Simulation summary

Compound  Space group  System  Method  Remark  Result
Al5P4As  I-4  -  GGA-PBE  doubtful  m<sub>e</sub>* 0.33 mₑ
rhombohedral NiS  -  -  r²SCAN  -  density of electronic states g(E) within roughly 0.2 eV on either side of the Fermi level 0.428 states/eV per atom
Ta3Nb3C2B4  P-3m1  P substituting for C, 1 in 6  r²SCAN  -  lattice constant a 3.250 Å; cell length c 15.89 Å; mean distance between the dopant and its 6 nearest neighbours 2.468 Å; volumetric strain based on volume per atom 2.593 %
scheelite-type YAsO<sub>4</sub>  -  Hf<sub>Y</sub> defect, 1/4 substitution  GGA-PBEsol  -  total spin moment per cell 1 μB; maximum local spin moment 0.147 μB
Mg2ZrO4  I-42d  -  GGA-PBEsol  -  ΔE<sub>f</sub> -2.93 eV atom⁻¹
Mg2Zn2S3Se  P3m1  (11-20) surface, 3.9 Å film  PBE0@PBE  -  theoretical energy gap 4.72 eV
(010) ZrHfO<sub>4</sub> surface  No. 59  d<sub>slab</sub> = 7.1 Å  MACE-MPA-0+D3(BJ) (machine-learned potential)  -  surface energy 1.29 J/m^2
Lu<sub>3</sub>LaN<sub>4</sub>  No. 221  -  PET-OMat-S+D3(BJ) (machine-learned potential)  -  G<sub>H</sub> 117.5 GPa; Young's modulus (Voigt–Reuss–Hill average) 286.0 GPa; highest Γ-point phonon frequency of the simulation cell 454.6 1/cm; polycrystalline Poisson's ratio ν (Hill average) 0.217; longitudinal sound velocity v<sub>l</sub> (polycrystalline) 5.612 km/s; polycrystalline transverse sound velocity 3.375 km/s
SnGe6C  P3m1  In substituting for Sn, 1 in 4  GGA-PBE  doubtful  density of electronic states g(E) within roughly 0.4 eV on either side of the Fermi level 0.091 states/eV per atom
(110) SiTe<sub>2</sub> surface  No. 122  d<sub>slab</sub> = 6.7 Å  PET-MAD-S 1.6 (machine-learned potential)  -  surface energy 0.44 J/m^2
MgZn3S3Se  Amm2  -  GGA-PBE  -  average volume per atom 21.7 Å³/atom
AgYF<sub>4</sub>  No. 166  -  SevenNet-l3i5 (machine-learned potential)  -  minimum optical phonon frequency ω<sub>min</sub> at the Γ point (imaginary modes negative) 59.54 1/cm